Computed values

Crystal & Symmetry & System & Functional & Result & lab value \\
\hline
KAlTe$_2$ & I4/mcm & - & DFT (PBEsol) & lattice parameter a 8.504 Å; unit cell dimension c 6.901 Å; density ρ 4.275 g cm⁻³; mean nearest-neighbor separation 2.852 Å; smallest interatomic separation 2.653 Å & - \\
GeSb$_2$STe$_3$ & R3m & substitutional iodine on the sulfur site, 1 out of 4 & rev-vdW-DF2 & lattice parameter a 4.251 Å; unit cell dimension c 40.10 Å; average of the 6 shortest interatomic distances from the doping site 3.158 Å; ΔV$_{atom}$/V$_{atom}$ 3.604 % & - \\
LuAlO3 & R3m & - & DFT (PBE) & lattice parameter a 3.384 Å; unit cell dimension c 17.66 Å & - \\
CuAl2-type Zr$_2$Rh & - & substitutional nickel on the rhodium site, 1 out of 8 & DFT (r2SCAN) & lattice parameter a 6.495 Å; unit cell dimension c 5.586 Å; average of the 10 shortest interatomic distances from the doping site 2.759 Å; ΔV$_{atom}$/V$_{atom}$ -1.225 % & - \\
Cu$_6$GaSn & P-6m2 & substitutional mercury on the gallium site, 1 out of 6 & DFT (r2SCAN) & lattice parameter a 5.355 Å; unit cell dimension c 4.263 Å; average of the 12 shortest interatomic distances from the doping site 2.741 Å; ΔV$_{atom}$/V$_{atom}$ 0.953 % & - \\
Co$_2$Pd & I4/mmm & - & DFT (PBE) & lattice parameter a 2.649 Å; unit cell dimension c 10.68 Å & - \\
YSc$_4$InN$_6$ & C2 & substitutional sulfur on the nitrogen site (site 2 of 3), 1 out of 18 & DFT (PBE) & lattice parameter a 5.712 Å; lattice parameter b 9.874 Å; unit cell dimension c 5.720 Å; average of the 6 shortest interatomic distances from the doping site 2.508 Å; ΔV$_{atom}$/V$_{atom}$ 2.896 % & - \\
ScNi$_2$ & Fd-3m & substitutional copper on the nickel site, 1 out of 16 & DFT (r2SCAN) & lattice parameter a 6.870 Å; average of the 6 shortest interatomic distances from the doping site 2.434 Å; ΔV$_{atom}$/V$_{atom}$ 0.578 % & - \\
zinc-blende ZnS & - & substitutional bromine on the sulfur site, Br doping level: 12.5% & DFT (PBEsol) & lattice parameter a 5.437 Å; average of the 4 shortest interatomic distances from the doping site 2.733 Å; ΔV$_{atom}$/V$_{atom}$ 4.655 % & - \\
ThCr2Si2-type ScCo$_2$Si$_2$ & - & - & DFT (PBEsol) & lattice parameter a 3.730 Å; unit cell dimension c 9.528 Å & - \\
AuCuSn$_2$ & R3 & substitutional silver on the gold site (site 1 of 3), 1 out of 6 & DFT (PBEsol) & lattice parameter a 7.356 Å; unit cell dimension c 15.71 Å; average of the 8 shortest interatomic distances from the doping site 2.774 Å; ΔV$_{atom}$/V$_{atom}$ -0.056 % & - \\
ordered In$_{0.6}$Al$_{0.4}$As$_{0.2}$Sb$_{0.8}$ & Cm & substitutional lead on the indium site (site 2 of 3), 1 out of 9 & DFT (PBE) & lattice parameter a 15.05 Å; lattice parameter b 4.522 Å; unit cell dimension c 11.10 Å; average of the 4 shortest interatomic distances from the doping site 2.935 Å; ΔV$_{atom}$/V$_{atom}$ 1.286 % & - \\
FePt$_2$Co & P4/mmm & substitutional gallium on the iron site, 1 out of 8 & DFT (PBEsol) & lattice parameter a 3.786 Å; unit cell dimension c 3.694 Å; average of the 12 shortest interatomic distances from the doping site 2.686 Å; ΔV$_{atom}$/V$_{atom}$ 0.323 % & - \\
rhodium monotelluride & P6$_3$/mmc & - & DFT (PBEsol) & lattice parameter a 4.012 Å; unit cell dimension c 5.606 Å & a = 3.99 Å (NiAs type) \\
VSe & P63/mmc & - & DFT (PBEsol) & lattice parameter a 3.651 Å; unit cell dimension c 5.761 Å; density ρ 6.488 g cm⁻³; mean nearest-neighbor separation 2.553 Å; smallest interatomic separation 2.553 Å & a = 3.66, c = 5.988 Å (B8_1) \\
BeGePAs & R3m & - & DFT (PBEsol) & lattice parameter a 3.752 Å; unit cell dimension c 18.17 Å; density ρ 4.217 g cm⁻³; mean nearest-neighbor separation 2.238 Å; smallest interatomic separation 2.173 Å & - \\